Calculated properties

- La4As3N [Pm-3m]: LAK (remark: doubtful: it includes the strain energy of another functional's geometry) ΔH_mix relative to LaN (Fm-3m) and LaAs (Fm-3m) 254.3 meV/atom